Computed values

crystal, symmetry, case, method, calculated band gap [eV]
NaMg2InSe4, Aem2, -, TASK, 2.73
FePtCu₂, I-4m2, -, hybrid DFT (HSE06), 0.00
Pb₇S₃SeTe₃, R3m, -, hybrid DFT (HSE06), 0.70
Ba2SnBi5, I4mm, -, hybrid DFT (HSE06), 0.00
MoNi₂Cu, P4/mmm, -, rMS-RPBEl, 0.00
Ga₇P₃As₄, R3m, -, BLYP, 0.84
TiMnIrGe, F-43m, -, DFT (r2SCAN), 0.47
Fe₂CoNi₄, Imm2, same cell size and shape as Fe₂PtNi₄, hybrid DFT (HSE06), 0.00